GaMnCrTa (space group F-43m)
functional: DFT-r2SCAN
electronic density of states at the Fermi level N(E$_F$): 0.030 per eV per atom

Rh$_8$YCa$_3$ (space group R3m)
functional: DFT-r2SCAN
electronic density of states at the Fermi level N(E$_F$): 0.92 per eV per atom

MoYGe (space group Pnma)
functional: DFT-r2SCAN
electronic density of states at the Fermi level N(E$_F$): 0.44 per eV per atom

ZnPd$_2$Mg$_8$ (space group Cm)
functional: DFT-r2SCAN
electronic density of states at the Fermi level N(E$_F$): 0.33 per eV per atom

Ta14WMo (space group P4/mmm)
functional: DFT-r2SCAN
electronic density of states at the Fermi level N(E$_F$): 1.13 per eV per atom

ScFeCo4 (space group F-43m)
functional: DFT-r2SCAN
electronic density of states at the Fermi level N(E$_F$): 0.93 per eV per atom

AlHf$_2$Sc$_2$ (space group Cmcm)
functional: DFT-r2SCAN
electronic density of states at the Fermi level N(E$_F$): 0.80 per eV per atom

Au$_4$Ho (space group I4/m)
functional: DFT-r2SCAN
electronic density of states at the Fermi level N(E$_F$): 0.29 per eV per atom

Co$_2$YGeSi (space group I4mm)
functional: DFT-r2SCAN
electronic density of states at the Fermi level N(E$_F$): 0.44 per eV per atom

Bi$_3$La$_6$SbSe$_2$ (space group C2/m)
functional: r²SCAN+rVV10
electronic density of states at the Fermi level N(E$_F$): 0.38 per eV per atom

Ga$_5$CoSr (space group P4/mmm)
functional: DFT-r2SCAN
electronic density of states at the Fermi level N(E$_F$): 0.33 per eV per atom

Zn$_3$IrCa (space group Cmcm)
functional: DFT-r2SCAN
electronic density of states at the Fermi level N(E$_F$): 0.51 per eV per atom